First-principles data

Formula; Symmetry; Functional; Result; lab value
Nb38TaO40; P1, triclinic; r2SCAN meta-GGA; "theoretical density 7.37 g/cm^3; decomposition energy (negative if stable) 29 meV atom⁻¹; E_coh 6.85 eV per atom; density of states at the Fermi level 0.38 per eV per atom"; -
BiBeO5P; P31, trigonal; r2SCAN meta-GGA; "theoretical density 5.87 g/cm^3; decomposition energy (negative if stable) 40 meV atom⁻¹; E_coh 5.21 eV per atom"; -
In4Zr5; I4/mmm, tetragonal; r2SCAN meta-GGA; "theoretical density 7.51 g/cm^3; decomposition energy (negative if stable) 81 meV atom⁻¹; E_coh 4.55 eV per atom; density of states at the Fermi level 0.55 per eV per atom"; -
Ta2Ge3; I4/mmm; r2SCAN meta-GGA; "theoretical density 11.79 g/cm^3; decomposition energy (negative if stable) 235 meV atom⁻¹; E_coh 5.54 eV per atom; density of states at the Fermi level 0.37 per eV per atom"; -
Ga3ZnON3; P1, triclinic; r2SCAN meta-GGA; "theoretical density 6.00 g/cm^3; decomposition energy (negative if stable) 32 meV atom⁻¹; E_coh 4.27 eV per atom"; -
NiSr2O4; I4/mmm, tetragonal; r²SCAN+U; "theoretical density 5.48 g/cm^3; decomposition energy (negative if stable) 34 meV atom⁻¹; density of states at the Fermi level 0.65 per eV per atom"; -
ZrY2O5; Cmcm, orthorhombic; r2SCAN meta-GGA; "theoretical density 4.63 g/cm^3; decomposition energy (negative if stable) 49 meV atom⁻¹; E_coh 7.30 eV per atom"; -
LuCsO2; R-3m, rhombohedral; r2SCAN meta-GGA; "theoretical density 7.98 g/cm^3; decomposition energy (negative if stable) 9 meV atom⁻¹; E_coh 5.53 eV per atom"; LuCsO2 (phase not stated): density 7.8 g/cm³